Simulation summary

[DFT-r2SCAN] FeB-type titanium monoboride (remark: not checked against measurements): electron-phonon coupling strength λ = 0.298, electron–phonon transport coupling parameter λtr for current along a = 0.307, transport e-ph coupling strength in the b direction, λtr,b = 0.374, transport electron-phonon coupling constant λtr along c = 0.319, ωln (log-averaged phonon frequency) = 38.6 meV
[DFT-r2SCAN] V in Im-3m (remark: not checked against measurements; the phonons aren't converged): electron-phonon coupling strength λ = 1.88, λtr = 1.78, ωln (log-averaged phonon frequency) = 14.5 meV [measured: electron–phonon coupling constant 0.6 (bcc)]
[r2SCAN with spin–orbit coupling] ScRuSi in Pnma (remark: not checked against measurements): electron-phonon coupling strength λ = 0.670, electron–phonon transport coupling parameter λtr for current along a = 0.679, transport e-ph coupling strength in the b direction, λtr,b = 0.701, transport electron-phonon coupling constant λtr along c = 0.694, ωln (log-averaged phonon frequency) = 19.1 meV
[DFT-PBEsol] C15 Al2Ca in Fd-3m (remark: not checked against measurements): electron-phonon coupling strength λ = 0.331, λtr = 0.322, ωln (log-averaged phonon frequency) = 24.0 meV
[DFT-PBEsol] phi-In2Ag (remark: not checked against measurements): electron-phonon coupling strength λ = 0.602, electron–phonon transport coupling parameter λtr for current along a = 0.546, transport electron-phonon coupling constant λtr along c = 0.567, ωln (log-averaged phonon frequency) = 7.96 meV
[DFT-r2SCAN] ReTi in Pm-3m (remark: not checked against measurements): electron-phonon coupling strength λ = 0.389, λtr = 0.381, ωln (log-averaged phonon frequency) = 17.2 meV
[DFT-PBEsol] AgCa in Cmcm (remark: not checked against measurements): electron-phonon coupling strength λ = 0.242, electron–phonon transport coupling parameter λtr for current along a = 0.244, transport e-ph coupling strength in the b direction, λtr,b = 0.232, transport electron-phonon coupling constant λtr along c = 0.224, ωln (log-averaged phonon frequency) = 9.49 meV
[r2SCAN with spin–orbit coupling] anti-NiAs-type rhodium monoboride (remark: not checked against measurements): electron-phonon coupling strength λ = 0.161, electron–phonon transport coupling parameter λtr for current along a = 0.181, transport electron-phonon coupling constant λtr along c = 0.156, ωln (log-averaged phonon frequency) = 24.4 meV
[DFT-PBEsol] D022 tantalum trialuminide in I4/mmm, Strukturbericht D0_22 (remark: not checked against measurements): electron-phonon coupling strength λ = 0.126, electron–phonon transport coupling parameter λtr for current along a = 0.123, transport electron-phonon coupling constant λtr along c = 0.150, ωln (log-averaged phonon frequency) = 26.5 meV
[DFT-r2SCAN] MgPd5P in P4/mmm (remark: not checked against measurements): electron-phonon coupling strength λ = 0.175, electron–phonon transport coupling parameter λtr for current along a = 0.180, transport electron-phonon coupling constant λtr along c = 0.174, ωln (log-averaged phonon frequency) = 16.4 meV
[DFT-PBEsol] LiIrAl2 in Fm-3m (remark: not checked against measurements): electron-phonon coupling strength λ = 0.442, λtr = 0.441, ωln (log-averaged phonon frequency) = 16.9 meV
[r2SCAN with spin–orbit coupling] B19 CdAu (remark: not checked against measurements): electron-phonon coupling strength λ = 0.575, electron–phonon transport coupling parameter λtr for current along a = 0.584, transport e-ph coupling strength in the b direction, λtr,b = 0.694, transport electron-phonon coupling constant λtr along c = 0.632, ωln (log-averaged phonon frequency) = 5.15 meV
[RPBE] B32 ZnLi (remark: not checked against measurements): electron-phonon coupling strength λ = 0.469, λtr = 0.454, ωln (log-averaged phonon frequency) = 14.7 meV
[RPBE] Ni2CaSi in P6_3/mmc (remark: not checked against measurements): electron-phonon coupling strength λ = 0.340, electron–phonon transport coupling parameter λtr for current along a = 0.337, transport electron-phonon coupling constant λtr along c = 0.312, ωln (log-averaged phonon frequency) = 18.1 meV
[DFT-r2SCAN] dizirconium silicide in I4/mcm (remark: not checked against measurements): electron-phonon coupling strength λ = 0.218, electron–phonon transport coupling parameter λtr for current along a = 0.221, transport electron-phonon coupling constant λtr along c = 0.249, ωln (log-averaged phonon frequency) = 21.5 meV
[DFT-r2SCAN] CsCl-type RuSi in Pm-3m (remark: not checked against measurements): electron-phonon coupling strength λ = 0.147, λtr = 0.145, ωln (log-averaged phonon frequency) = 19.6 meV
[DFT-PBEsol] Al2Zn2Ca in I4/mmm (remark: not checked against measurements): electron-phonon coupling strength λ = 0.307, electron–phonon transport coupling parameter λtr for current along a = 0.287, transport electron-phonon coupling constant λtr along c = 0.318, ωln (log-averaged phonon frequency) = 18.6 meV
[DFT-r2SCAN] γ-titanium aluminide (remark: not checked against measurements): electron-phonon coupling strength λ = 0.379, electron–phonon transport coupling parameter λtr for current along a = 0.368, transport electron-phonon coupling constant λtr along c = 0.624, ωln (log-averaged phonon frequency) = 22.8 meV
[DFT-r2SCAN] GaCu2Sr in R-3m (remark: not checked against measurements): electron-phonon coupling strength λ = 0.450, electron–phonon transport coupling parameter λtr for current along a = 0.475, transport electron-phonon coupling constant λtr along c = 0.565, ωln (log-averaged phonon frequency) = 10.0 meV
[DFT-PBEsol] L10 CdPt (remark: not checked against measurements): electron-phonon coupling strength λ = 0.155, electron–phonon transport coupling parameter λtr for current along a = 0.169, transport electron-phonon coupling constant λtr along c = 0.151, ωln (log-averaged phonon frequency) = 9.95 meV
[RPBE] Cu3Au-type Ir3Ta (remark: not checked against measurements): electron-phonon coupling strength λ = 0.211, λtr = 0.205, ωln (log-averaged phonon frequency) = 17.6 meV
[DFT-r2SCAN] AlB2-type TaB2 in P6/mmm (remark: not checked against measurements): electron-phonon coupling strength λ = 1.10, electron–phonon transport coupling parameter λtr for current along a = 1.03, transport electron-phonon coupling constant λtr along c = 1.10, ωln (log-averaged phonon frequency) = 19.7 meV
[DFT-r2SCAN] L12 Ir3Sc (remark: not checked against measurements): electron-phonon coupling strength λ = 0.894, λtr = 0.900, ωln (log-averaged phonon frequency) = 13.9 meV
[RPBE] L12 Ag3Mg in Pm-3m (remark: not checked against measurements): electron-phonon coupling strength λ = 0.209, λtr = 0.207, ωln (log-averaged phonon frequency) = 12.1 meV